First-principles data

| Formula | System | Method | Minimum Hf–O bond length [Å] | Longest Hf–O bond length [Å] | Bond length between surface Hf and adsorbate Cl [Å] |
|---|---|---|---|---|---|
| bare monoclinic HfO2(-111) | surface Hf atom (bonded to 6 O, and to Cl of the adsorbate; 1.0 Å below the adsorbate-free surface's top heavy atom; one of 2 alike) beside intact adsorbed MoO2Cl2, coverage 0.76 per nm² | r²SCAN+rVV10 | 2.03 | 2.39 | 2.58 |